Compound; Space group; Functional; Result
EuSi2; P6/mmm; r²SCAN; "mean Bader basin volume (Eu) 19.2 Å³; mean Bader basin volume (Si) 20.9 Å³"
Na6FeF8; Immm; r2SCAN+U; "mean Bader basin volume (Na) 8.0 Å³; mean Bader basin volume (Fe) 9.3 Å³; mean Bader basin volume (F) 16.7 Å³"